{"compound": "CdAs2", "space_group": "#98", "system": "Mn_{As} center, 1 of 16 replaced", "method": "r2SCAN+rVV10", "ΔE_sub [eV]": 1.87}
{"compound": "AlCu2CaS4", "space_group": "#121", "system": "Cd_{Al} center, 1 of 4 replaced", "method": "DFT (PBEsol)", "ΔE_sub [eV]": 2.30}
{"compound": "beta-TiAl2O5", "space_group": "#63", "system": "S_{O} center (next to 2 Al and 1 Ti), 1 of 30 replaced", "method": "r2SCAN+rVV10", "ΔE_sub [eV]": 4.84}
{"compound": "wurtzite-stannite ZnCu2GeS4", "space_group": "#31", "system": "Sn_{Ge} center, 1 of 4 replaced", "method": "r2SCAN+D3(BJ)", "ΔE_sub [eV]": 0.03}